Simulation summary

Formula; Symmetry; Theory; Calculated energy band gap [eV]
Ca2 O2 S2 Sn1; C2/m, monoclinic; HSE06; 3.4
α-K2Te2; -; HSE06; 1.0
Cs1 F6 Mo1 V1; Imma, orthorhombic; HSE06; 2.0
Cl6 In2 Pb1 Sn1; R3, rhombohedral; r²SCAN+rVV10; 3.0
In2 K3 O6 Pd1; C2/m, monoclinic; HSE06; 2.5
Ag1 Ca1 Sb1; P6_3/mmc, hexagonal; HSE06; 0.2
Ni5 Pt4; I4/mmm, tetragonal; HSE06; 0.0
Ca1 La2 Se3; Immm, orthorhombic; HSE06; 0.0
SrAlO(BO3); Pccn; HSE06; 6.5
Ce1 K2 Li2 S4; C2/m, monoclinic; HSE06; 2.2
As2 O9 Zr2; Cmce, orthorhombic; HSE06; 6.2
Ca1 O4 Ru1; I4_1/amd, tetragonal; HSE06; 2.4
Au2 Mg1 Sn1; Pm, monoclinic; HSE06; 0.0
F6 Fr2 Tc1; P-3m1, trigonal; r2SCAN; 2.9
Al8 Mg1 Ni4; I4/mmm, tetragonal; r2SCAN; 0.0
Cr3 F1 O12 Sr5; P6_3, hexagonal; HSE06; 2.3